First-principles data

compound; space group; case; functional; remark; substitution energy [eV]
Cu3PSe4; Pmn21; C substituting for P, 1 in 4; r2SCAN+SOC; doubtful: it includes the strain energy of another functional's geometry; 2.57
LaNiSb; P63/mmc, hexagonal; Pb substituting for Sb, 1 in 8; rev-vdW-DF2; doubtful: it includes the strain energy of another functional's geometry; 1.51